Calculated properties

Compound, Space group, System, Theory, Result
SrMg4Ag2, P42/mnm, "(100) surface, ending in Sr over Mg", r²SCAN, vacuum work function 2.6 eV
TeS2, P-3m1, -, r2SCAN+rVV10, exfoliation energy (E_exf) 18.2 meV Å⁻²; energy cost per atom of exfoliating a layer 76 meV atom⁻¹; single-layer ionisation potential 6.21 eV
Ti3Te, I-4, "(100) surface, Ti-terminated, with Te beneath", r²SCAN, Δz of surface Ti (positive away from the slab center) -0.43 angstrom
Cu3AsSSe3, I-42m, chemically disordered alloy, r²SCAN, ΔE_f -0.2 eV per atom